When Rh2Au2Ge2Se5S3 (space group Cm) is calculated with WC (remark: doubtful: it includes the strain energy of another functional's geometry), the excess enthalpy over a mechanical mixture of Imma AuRhGeS4 and Imma AuRhGeSe4 is -1.800 meV atom⁻¹.